Calculated properties

When the dissociative attachment process e + CF3NO → O⁻ + CF3N in the gas phase (parent molecule: trifluoronitrosomethane) is calculated with r2SCAN-D4//ωB97X-D3(BJ) (remark: not checked against measurements), the Eth (thermochemical, 0 K) is 3.36 eV.
We ran ωB97M-V//ωB97X-D3(BJ) on the gas-phase dissociative ionization e⁻ + AlMe(OiPr) → AlMe⁺ + OiPr + 2 e⁻ (remark: not checked against measurements) and found that its Eth (thermochemical, 0 K) is 11.00 eV.
When dissociative electron capture by gaseous MgF(OH) to form the MgF⁻ anion and neutral OH is calculated with B2GP-PLYP-D3(BJ)//ωB97X-D3(BJ) (remark: not checked against measurements), the Eth (thermochemical, 0 K) is 3.32 eV.
When gas-phase formation of the bare Rh⁺ ion via e⁻ + Rh(PF3) → Rh⁺ + PF3 + 2e⁻ is calculated with r2SCAN-D4//ωB97X-D3(BJ) (remark: not checked against measurements; an atom's spin-orbit lowering may be too small), the Eth (thermochemical, 0 K) is 10.03 eV.